Calculated properties

F-43m InAs containing 2.8×10²⁰ cm⁻³ of Te_As defects (1.56% of As sites) (periodic array of neutral dopants, at the undoped r2SCAN+rVV10 lattice, no spin-orbit coupling) was studied in TASK on r2SCAN geometries (remark: the same calculation in HSE06 missed its lab check; the sampled k-points may miss some valleys), where its increase in the optical gap ΔEg,opt (undoped host, equal electron density in jellium) equals 1.221 eV, its electron effective mass from the plasma frequency (undoped host in jellium, same n) equals 0.255 m_e and its Drude plasma frequency of the pristine host with the same electron concentration and a uniform compensating background equals 1.23 eV.